First-principles data

formula  symmetry  system  theory  avg. N–Ga separation (2 Ga neighbours, N of the defect nearer to its closest Ga) [angstrom]  mean bond length d_N–Ga over 2 bonds of the defect N whose shortest bond to Ga is the longer of the two [angstrom]
InGaZnO4  P2/m  N on O's site next to N on O's site, Ga and Zn ordered in rows, charge -1, C1 symmetry  HSE06 at r2SCAN's lattice  1.865  1.923